r2SCAN run on monoclinic Ca3NS in C2/c, no. 15 finished: electron density-of-states effective mass = 2.2 mₑ, conduction band effective density of states Nc at 300 K = 7.9e+19 cm^-3, ΔE to next CB (same spin) = 0.18 eV, effective hole mass = 7.1 mₑ, hole DOS effective mass = 6.3 mₑ, effective density of states for holes at T = 300 K = 4e+20 cm^-3
r²SCAN+rVV10 run on monoclinic Sr4PaN4 in C2/m, no. 12 finished: electron density-of-states effective mass = 7.2 mₑ, conduction band effective density of states Nc at 300 K = 4.8e+20 cm^-3, ΔE to next CB (same spin) = 0.50 eV, effective hole mass = 5.1 mₑ, hole DOS effective mass = 6.5 mₑ, effective density of states for holes at T = 300 K = 4.1e+20 cm^-3
r²SCAN+U run on monoclinic Ba2CoSbO6 in C2/m, no. 12 finished: electron density-of-states effective mass = 15 mₑ, conduction band effective density of states Nc at 300 K = 1.4e+21 cm^-3, ΔE to next CB (same spin) = 0.00 eV, effective hole mass = 6.1 mₑ, hole DOS effective mass = 5.8 mₑ, effective density of states for holes at T = 300 K = 3.5e+20 cm^-3
r2SCAN run on Li3PbMnO6 in P1 finished: electron density-of-states effective mass = 14 mₑ, conduction band effective density of states Nc at 300 K = 1.3e+21 cm^-3, ΔE to next CB (same spin) = 1.19 eV, effective hole mass = 5.6 mₑ, hole DOS effective mass = 5.2 mₑ, effective density of states for holes at T = 300 K = 3e+20 cm^-3
r²SCAN+U run on CuFe2F8·2H2O in C2/c finished: electron density-of-states effective mass = 10 mₑ, conduction band effective density of states Nc at 300 K = 8.3e+20 cm^-3, ΔE to next CB (same spin) = 0.37 eV, hole DOS effective mass = 21 mₑ, effective density of states for holes at T = 300 K = 2.5e+21 cm^-3, valence-band separation Ev1 − Ev2 within the VBM spin channel = 0.20 eV
r2SCAN run on monoclinic PtAuSbO6 in C2/c, no. 15 finished: electron density-of-states effective mass = 0.91 mₑ, conduction band effective density of states Nc at 300 K = 2.2e+19 cm^-3, splitting between the lowest and second-lowest conduction bands = 0.91 eV, effective hole mass = 2.1 mₑ, hole DOS effective mass = 3.3 mₑ, effective density of states for holes at T = 300 K = 1.5e+20 cm^-3
r2SCAN run on triclinic TlPdTc2O8 in P-1, no. 2 finished: electron density-of-states effective mass = 4.7 mₑ, conduction band effective density of states Nc at 300 K = 2.5e+20 cm^-3, ΔE to next CB (same spin) = 0.22 eV, effective hole mass = 5.2 mₑ, hole DOS effective mass = 8.5 mₑ, effective density of states for holes at T = 300 K = 6.2e+20 cm^-3
r²SCAN+U+rVV10 run on triclinic RbFe2AuBr8 in P-1, no. 2 finished: electron density-of-states effective mass = 13 mₑ, conduction band effective density of states Nc at 300 K = 1.1e+21 cm^-3, ΔE to next CB (same spin) = 0.00 eV, effective hole mass = 9.1 mₑ, hole DOS effective mass = 6.0 mₑ, effective density of states for holes at T = 300 K = 3.6e+20 cm^-3